Calculated properties

DFT-r2SCAN gives Ta4SiC2As [P-6m2, No. 187] an absorption of a small sphere in water (400 to 700 nm) of 13 μm²/μm³ and an absorption of a small sphere in water (700 to 1350 nm) of 4.0 μm²/μm³. r2SCAN+rVV10 gives Ba2Au4BiSb3 [P-4m2, No. 115] an absorption of a small sphere in water (400 to 700 nm) of 16 μm²/μm³ and an absorption of a small sphere in water (700 to 1350 nm) of 7.3 μm²/μm³. DFT-r2SCAN gives Nb2MoB2 [P4/mbm, No. 127] an absorption of a small sphere in water (400 to 700 nm) of 9.7 μm²/μm³ and an absorption of a small sphere in water (700 to 1350 nm) of 3.9 μm²/μm³. DFT-r2SCAN gives Sr2IrSn8 [P4/mmm, No. 123] an absorption of a small sphere in water (400 to 700 nm) of 13 μm²/μm³ and an absorption of a small sphere in water (700 to 1350 nm) of 2.9 μm²/μm³. DFT-r2SCAN gives Mg14SiBi [P-6m2, No. 187] an absorption of a small sphere in water (400 to 700 nm) of 6.7 μm²/μm³ and an absorption of a small sphere in water (700 to 1350 nm) of 1.9 μm²/μm³. DFT-r2SCAN gives TiIr4Al3 [I4/mmm, No. 139] an absorption of a small sphere in water (400 to 700 nm) of 11 μm²/μm³ and an absorption of a small sphere in water (700 to 1350 nm) of 4.5 μm²/μm³. DFT-r2SCAN gives ThB12 [Fm-3m, No. 225] an absorption of a small sphere in water (400 to 700 nm) of 15 μm²/μm³ and an absorption of a small sphere in water (700 to 1350 nm) of 15 μm²/μm³. DFT-r2SCAN predicts that WMo2 [Cmmm] has an absorption of a small sphere in water (400 to 700 nm) of 9.2 μm²/μm³ and an absorption of a small sphere in water (700 to 1350 nm) of 4.8 μm²/μm³.